DFT results

tetragonal Nb<sub>5</sub>Te<sub>4</sub> [I4/m], point defect B<sub>Te</sub>, 1 out of 12
functional: PET-OMAD-S (machine-learned potential)
substitution energy: 1.00 eV

Cs3RbK2Sb2 [P3m1], Ca substituting for K (site 1 of 2), 1 in 8
functional: GGA-PBEsol
substitution energy: -0.08 eV

tetragonal RuZr<sub>5</sub> [P4/mmm], point defect Y<sub>Zr</sub> (site 3 of 3), 1 out of 20
functional: HSE
substitution energy: 0.59 eV

trigonal MoNbS<sub>2</sub>Se<sub>2</sub> [P3m1], point defect I<sub>Se</sub> (next to 3 Nb), 1 out of 8
functional: rev-vdW-DF2
substitution energy: -0.05 eV

RhPd3As8 [R-3], Pt substituting for Pd, 1 in 6
functional: r²SCAN
substitution energy: -0.67 eV

C11b MoGe<sub>2</sub>, point defect As<sub>Ge</sub>, 1 out of 18
functional: HSE
substitution energy: 0.28 eV

trigonal Zn<sub>4</sub>STe<sub>3</sub> [P3m1], point defect Ga<sub>Zn</sub> (site 4 of 4), 1 out of 16
functional: r²SCAN
substitution energy: 1.33 eV

tetragonal PtCo<sub>2</sub>V [P4/mmm], point defect Cu<sub>Co</sub>, 1 out of 16
functional: GGA-PBEsol
substitution energy: 0.55 eV

Rh3Sn [Pm-3m], Sb substituting for Sn, 1 in 8
functional: AM05
remark: doubtful: it includes the strain energy of another functional's geometry
substitution energy: -0.08 eV

orthorhombic Zn<sub>2</sub>Cu<sub>5</sub>Au [Pbam], point defect Ni<sub>Au</sub>, 1 out of 4
functional: HSE
substitution energy: 0.28 eV

BaCaPb [Pnma], Sn substituting for Pb, 1 in 8
functional: vdW-DF2
remark: doubtful: it includes the strain energy of another functional's geometry
substitution energy: -0.20 eV

hexagonal Ni<sub>3</sub>Ru<sub>3</sub>Mo<sub>2</sub> [P-6m2], point defect Ag<sub>Ru</sub>, 1 out of 9
functional: DFT-LDA
remark: doubtful: it includes the strain energy of another functional's geometry
substitution energy: 1.35 eV